First-principles data

compound & case & method & remark & equilibrium adsorbate coverage at 200 °C, p(N$_2$) = 10 Pa [per nm²] & equilibrium adsorbate coverage at 300 °C, p(N$_2$) = 10 Pa [per nm²] & equilibrium adsorbate coverage at 400 °C, p(N$_2$) = 10 Pa [per nm²] \\
\hline
an adlayer of atomic N on Ru(0001) & 1.02 nm² cell & harmonic free energies on r²SCAN+rVV10//rev-vdW-DF2 & rough, and ignores reactions & 3.9 & 3.9 & 3.9 \\